DFT results

Within DFT-PBE, RbNaHI (space group P4mm) is found to have a calculated band gap of 3.30 eV.
PbCa2F6(10-10) surface (space group P-3m1) (13.7 Å slab) was studied in PBE0@PBE, where its calculated band gap equals 6.79 eV.
KAgSb2S4(100) surface (space group C2) (6.8 Å slab) was studied in PBE+D3, where its calculated band gap equals 1.68 eV.
Within WC, HfSiO4 (space group I41md) is found to have a calculated band gap of 3.09 eV. When HfSiO4 (amorphous) is measured, the band gap is 6.0 eV.
An ultrathin sheet of PbSeO3 (space group P21/m) (1L nanosheet) was studied in PBE+rVV10L, where its calculated band gap equals 3.54 eV. In the lab, bulk PbSeO3 (P21/m) shows a band gap of 3.17 eV.
Within HSE06@PBE, the (100) surface of ZrO2 (space group P42/nmc) (5.4 Å film) is found to have a calculated band gap of 4.50 eV. Measurements on bulk ZrO2 (tetragonal, P42/nmc) find a band gap of 5.8 eV.
10H-PbI2 was studied in PBE0@PBE, where its calculated band gap equals 3.54 eV. Measurements on PbI2 (P-3m1) find a band gap of 2.3 eV.
La2Ag4MgIn (space group P4/mmm) was studied in DFT-PBEsol, where its calculated band gap equals 0.00 eV.
An ultrathin sheet of TiSSe (space group R3m) (2-layer stack) was studied in PW91 (remark: doubtful: the smearing may have much effect on the result), where its calculated band gap equals 0.35 eV.
Within WC, Sc2CN (space group P4/mmm) is found to have a calculated band gap of 0.00 eV.
La2SO6 (space group C2/c) was studied in PBE+D3, where its calculated band gap equals 4.82 eV. Experiment gives La2SO6 (C2/c) a band gap of 5.3 eV (monoclinic).
A (10-10) film of ZrN (about 8 Å thick) was studied in DFT-PBE, where its calculated band gap equals 0.00 eV.